Computed values

According to r²SCAN, the carbon-gallium pair (C_O–Ga_Al) in α-alumina in R-3c (lowest-energy configuration for each charge state) (remark: the supercell may bias an open shell's anisotropy; not checked against measurements) has a dE_f/dε for biaxial strain in the (001) plane, tension positive, q = 0 of -173 meV/%, a rate of change of the formation energy with uniaxial-stress tensile strain along [100], q = 0, lowest value over orientations of -79 meV/% and a strain derivative of the defect formation energy for uniaxial stress along [100] (tensile strain positive), charge state 0, maximum over defect orientations of -41 meV/%.

At the DD-r2SCAN level, the nitrogen-strontium pair (N_O–Sr_Hf) in ordered Hf0.5Zr0.5O2 in Pc (chemically ordered alloy, most stable configuration at every charge state) (remark: the supercell may bias an open shell's anisotropy; not checked against measurements) shows a dE_f/dε for biaxial strain in the (001) plane, tension positive, q = 0 of -239 meV/% and a strain coefficient of the formation energy for uniaxial stress along [100], tension positive, charge state q = 0 of -99 meV/%.

According to DD-r2SCAN, Lu on Hf's site next to Ti on Hf's site in monoclinic HfO2 in P21/c (in its lowest form at each charge) (remark: the supercell may bias an open shell's anisotropy; not checked against measurements) has a dE_f/dε for biaxial strain in the (001) plane, tension positive, q = 0 of -17 meV/% and a strain coefficient of the formation energy for uniaxial stress along [100], tension positive, charge state q = 0 of -20 meV/%.

According to DD-r2SCAN, the carbon-gallium pair (C_O–Ga_Si) in α-quartz silica (lowest-energy configuration for each charge state) (remark: the supercell may bias an open shell's anisotropy; not checked against measurements) has a dE_f/dε for biaxial strain in the (001) plane, tension positive, q = 0 of 107 meV/%, a rate of change of the formation energy with uniaxial-stress tensile strain along [100], q = 0, lowest value over orientations of -40 meV/% and a strain derivative of the defect formation energy for uniaxial stress along [100] (tensile strain positive), charge state 0, maximum over defect orientations of 134 meV/%.